DFT results

With DFT (PBEsol), we obtain for SnSiGe2 in Imm2 a volume of 24.8 Å³ per atom.